According to PBEsol, Ca3Al3Sn2NbO14 in P321 (remark: without LO-TO splitting) has a highest zone-center phonon of 794 cm⁻¹.
According to HSE06, hexagonal Hf2RuAl3 in P63/mmc, No. 194 (remark: without LO-TO splitting) has a highest zone-center phonon of 492 cm⁻¹.
At the PET-MAD-S 1.6 (machine-learned potential) level, orthorhombic BaPdBi2 in Cmcm, No. 63 (remark: without LO-TO splitting) shows a highest zone-center phonon of 144 cm⁻¹.
At the MACE-MPA-0 (machine-learned potential) level, rhombohedral KScSSe in R3m, No. 160 (remark: without LO-TO splitting) shows a highest zone-center phonon of 292 cm⁻¹.
According to r²SCAN+D3(BJ), orthorhombic C2Cl4N3P in Cmcm, No. 63 (pressure: 4 GPa) (remark: without LO-TO splitting) has a highest zone-center phonon of 1566 cm⁻¹.
At the MACE-MPA-0 (machine-learned potential) level, ZnCu2O3 in Cmmm (remark: without LO-TO splitting) shows a highest zone-center phonon of 606 cm⁻¹.
At the PET-OMat-S (machine-learned potential) level, tetragonal SnGeSi2N4 in I-4, No. 82 (remark: without LO-TO splitting) shows a highest zone-center phonon of 924 cm⁻¹.
At the PBEsol level, Nb3Mo5 in Imm2 (remark: without LO-TO splitting) shows a highest zone-center phonon of 265 cm⁻¹.
At the SevenNet-0 (machine-learned potential) level, monoclinic Na2ScTiS4 in P2/m, No. 10 (remark: without LO-TO splitting) shows a highest zone-center phonon of 292 cm⁻¹.
At the r²SCAN+rVV10 level, tetragonal Ag2MoTe4 in I-42m, No. 121 (remark: without LO-TO splitting) shows a highest zone-center phonon of 261 cm⁻¹.
According to PBEsol, monoclinic BAl3As2P2 in Pm, No. 6 (remark: without LO-TO splitting) has a highest zone-center phonon of 650 cm⁻¹.
According to MACE-MPA-0 (machine-learned potential), tetragonal Y2PN2 in I4/mmm, No. 139 (remark: without LO-TO splitting) has a highest zone-center phonon of 430 cm⁻¹.
According to PET-MAD-S 1.6+D3(BJ) (machine-learned potential), tetragonal LuSbO4 in I41/amd, No. 141 (remark: without LO-TO splitting) has a highest zone-center phonon of 845 cm⁻¹.
According to PBEsol, Sc4Ag2CuAl in R-3m (remark: without LO-TO splitting) has a highest zone-center phonon of 283 cm⁻¹.
According to PET-OMAD-S (machine-learned potential), rhombohedral In7PAs2Sb4 in R3m, No. 160 (remark: without LO-TO splitting) has a highest zone-center phonon of 294 cm⁻¹.
At the rev-vdW-DF2 level, rhombohedral As2STe2 in R-3m, No. 166 (remark: without LO-TO splitting) shows a highest zone-center phonon of 223 cm⁻¹.
According to r2SCAN, tetragonal TiFe2In in P4/mmm, No. 123 (remark: doubtful: it relaxed to a cell whose proportions differ from the given one's by over 8%; without LO-TO splitting) has a highest zone-center phonon of 255 cm⁻¹.
According to MACE-MPA-0 (machine-learned potential), tetragonal Fe5Co3PtNi in P4mm, No. 99 (remark: doubtful: it relaxed to a cell whose proportions differ from the given one's by over 8%; without LO-TO splitting) has a highest zone-center phonon of 251 cm⁻¹.
At the PET-OMAD-S (machine-learned potential) level, tetragonal Zr4NbN4 in I4/m, No. 87 (remark: without LO-TO splitting) shows a highest zone-center phonon of 563 cm⁻¹.
At the PET-MAD-S 1.6 (machine-learned potential) level, RbAuF6 in R-3m (remark: without LO-TO splitting) shows a highest zone-center phonon of 615 cm⁻¹.
According to PET-OMat-S (machine-learned potential), CrSn2O6 in P42/mnm (remark: without LO-TO splitting) has a highest zone-center phonon of 715 cm⁻¹.
At the rVV10 level, triclinic C32H30O8S2 in P-1, No. 2 (pressure: 2 GPa) (remark: without LO-TO splitting) shows a highest zone-center phonon of 3157 cm⁻¹.
At the r²SCAN+D3(BJ) level, MoF6 in Im-3m (at 6 GPa) (remark: without LO-TO splitting) shows a highest zone-center phonon of 819 cm⁻¹.
According to HSE06, YOs2GeP in I4mm (remark: without LO-TO splitting) has a highest zone-center phonon of 418 cm⁻¹.